Simulation summary

At the DFT-r2SCAN level, the (11-20) face of AlBN2 (R3m) (8.5 Å film) shows an IP of 5.21 eV.

According to DFT-HSE06, the (100) face of CdZn2SeTe2 (I-4m2) (8.6 Å film) has an IP of 5.73 eV.

At the HSE06+D3 level, MgS2C2O6F6 (R-3) (remark: doubtful) shows a harmonic mean of the directional hole effective masses of 8.585 m₀.

At the DFT-PBEsol level, a Cd-on-Cu substitution (Cd_Cu) in Sr3Ni4Cu4 (I-42m) (1 in 12) shows an energy of substitution of -0.33 eV.

According to GAM, the (11-20) surface of Li2TiN2 (P-3m1) (7.6 Å film) has a specific surface energy of 1.33 J m⁻².

At the DFT-PBEsol level, a neutral Cu vacancy in Ni4CuAl3 (P4/mmm) (32-atom cell, from the pure elements) shows a formation energy E_f of 1.35 eV.

According to DFT-PBEsol, TaW2Mo (Fm-3m) has a lowest q = 0 optical phonon frequency ν_opt (minus sign if imaginary) of 170.7 1/cm.

According to MACE-MPA-0 (machine-learned potential), a Pt-on-Ir substitution (Pt_Ir) in SrLaIr (P2_1/m) (1 in 8) has an energy of substitution of -1.02 eV.